Simulation summary

With r²SCAN, we obtain for N diffusion along the Σ13 (431)[-111] symmetric tilt grain boundary in bcc Mo (remark: this method missed its lab check) a solute segregation energy from the preferred site in bulk molybdenum (negative for binding) of -1.66 eV.